DFT results

We ran r²SCAN on HSE06 geometries on O on As's site next to S on As's site in zinc-blende GaAs (space group F-43m) (charge +1, spin 1/2, about Cs symmetry, nucleus: As with 4 Ga at 2.44 to 2.48 Å, 2.48 Å from the atom with the most spin, mean of 2 alike) (remark: this charge is never the stable one) and found that its eQV_zz/h at the ⁷⁵As nucleus is 28.7 MHz and its N↑ − N↓ in the atom's Voronoi cell is 0.086 electrons.